DFT results

initial complex of HfH3F with BH3 on the gas-phase ligand-exchange pathway to HfH4 + BH2F, singlet state
functional: ωB97X-D3(BJ)
separation of the boron and fluorine atoms between which the reaction forms a bond: 3.61 Å
Mayer bond order for the boron–fluorine bond established in the course of the reaction: 0.00

dmpd adsorbed on Ru(10-15) precovered with 13.3 O per nm², 1.35 nm² cell, dmpd: 2,4-dimethylpentadienyl
functional: optB88-vdW//rev-vdW-DF2
remark: the same calculation in rev-vdW-DF2 missed its lab check on clean surfaces; the layer rearranges into a higher form than its reference, and a lower one may exist; the search may have missed a lower arrangement of the layer
E_form using CH4 gas and H2 gas as references: 5.84 eV
ΔE_ads relative to the clean surface (positive = weaker adsorption): 2.62 eV